Q: What does DFT-r2SCAN give for ThFe₂SiC in Cmcm?
A: The shear modulus is 90 GPa and the Young's modulus is 224 GPa.